Calculated properties

* Mg$_{5}$HfPt$_{6}$ (Cmmm): r2SCAN reflectance (450 nm) 55 %, reflectance (550 nm) 59 %, reflectance (633 nm) 66 %, reflectance (650 nm) 67 %
* Ru2AlSb (Fm-3m): r2SCAN reflectance (450 nm) 49 %, reflectance (550 nm) 45 %, reflectance (633 nm) 44 %, reflectance (650 nm) 44 %
* Mg$_{7}$Ag (Fm$\bar{3}$m): r2SCAN reflectance (450 nm) 90 %, reflectance (550 nm) 89 %, reflectance (633 nm) 89 %, reflectance (650 nm) 89 %
* Nb3Rh4Cu (Pmma): r2SCAN reflectance (450 nm) 58 %, reflectance (550 nm) 60 %, reflectance (633 nm) 62 %, reflectance (650 nm) 62 %
* Zr$_{2}$Rh$_{2}$Sn (P4/mbm): r2SCAN reflectance (450 nm) 50 %, reflectance (550 nm) 54 %, reflectance (633 nm) 53 %, reflectance (650 nm) 53 %
* Ta5Cr4Rh (P4/mmm): r2SCAN reflectance (450 nm) 55 %, reflectance (550 nm) 56 %, reflectance (633 nm) 54 %, reflectance (650 nm) 54 %
* Hf$_{4}$GeC$_{2}$As (P$\bar{6}$m2): r2SCAN reflectance (450 nm) 48 %, reflectance (550 nm) 49 %, reflectance (633 nm) 55 %, reflectance (650 nm) 56 %
* Ca$_{4}$Pd$_{3}$Ge (Pmm2): r2SCAN reflectance (450 nm) 44 %, reflectance (550 nm) 50 %, reflectance (633 nm) 49 %, reflectance (650 nm) 50 %
* Ca$_{4}$Pt$_{3}$Cu (Pmm2): r2SCAN reflectance (450 nm) 49 %, reflectance (550 nm) 46 %, reflectance (633 nm) 49 %, reflectance (650 nm) 49 %
* MoPt$_{14}$Cu (P4/mmm): r2SCAN reflectance (450 nm) 71 %, reflectance (550 nm) 75 %, reflectance (633 nm) 77 %, reflectance (650 nm) 78 %
* ScPS (Pnma): r2SCAN reflectance (450 nm) 44 %, reflectance (550 nm) 41 %, reflectance (633 nm) 39 %, reflectance (650 nm) 39 %
* MnNi5Zn4 (P4/mmm): r2SCAN reflectance (450 nm) 44 %, reflectance (550 nm) 55 %, reflectance (633 nm) 60 %, reflectance (650 nm) 60 %
* Ca2CuN (Cmcm): r2SCAN reflectance (450 nm) 42 %, reflectance (550 nm) 39 %, reflectance (633 nm) 46 %, reflectance (650 nm) 48 %
* NiPd$_{3}$Cu$_{4}$ (P4/mmm): r2SCAN reflectance (450 nm) 58 %, reflectance (550 nm) 62 %, reflectance (633 nm) 65 %, reflectance (650 nm) 66 %
* Ti3Nb (Pmmn): r2SCAN reflectance (450 nm) 56 %, reflectance (550 nm) 58 %, reflectance (633 nm) 58 %, reflectance (650 nm) 58 %
* CuRh$_{2}$Se$_{4}$ (C2/m): r2SCAN reflectance (450 nm) 52 %, reflectance (550 nm) 53 %, reflectance (633 nm) 49 %, reflectance (650 nm) 49 %
* Nb4SnC2Bi (P-6m2): r2SCAN reflectance (450 nm) 50 %, reflectance (550 nm) 54 %, reflectance (633 nm) 54 %, reflectance (650 nm) 57 %
* Te$_{2}$Se (P$\bar{3}$m1): r²SCAN+rVV10 reflectance (450 nm) 95 %, reflectance (550 nm) 95 %, reflectance (633 nm) 94 %, reflectance (650 nm) 94 %
* BaSrPtAl (R3m): r²SCAN+rVV10 reflectance (450 nm) 53 %, reflectance (550 nm) 54 %, reflectance (633 nm) 61 %, reflectance (650 nm) 61 %
* Ag4Zn3Ga4 (Pmmm): r2SCAN reflectance (450 nm) 78 %, reflectance (550 nm) 77 %, reflectance (633 nm) 79 %, reflectance (650 nm) 80 %
* LaEu2SnN (P4/mmm): r²SCAN+rVV10 reflectance (450 nm) 39 %, reflectance (550 nm) 38 %, reflectance (633 nm) 41 %, reflectance (650 nm) 41 %
* LaNi$_{2}$Zn$_{10}$ (Fmmm): r2SCAN reflectance (450 nm) 64 %, reflectance (550 nm) 63 %, reflectance (633 nm) 62 %, reflectance (650 nm) 62 %
* Hf$_{6}$SiBi$_{2}$ (P$\bar{6}$2m): r2SCAN reflectance (450 nm) 46 %, reflectance (550 nm) 60 %, reflectance (633 nm) 55 %, reflectance (650 nm) 54 %
* CoRuGaSi (F$\bar{4}$3m): r2SCAN reflectance (450 nm) 49 %, reflectance (550 nm) 47 %, reflectance (633 nm) 48 %, reflectance (650 nm) 49 %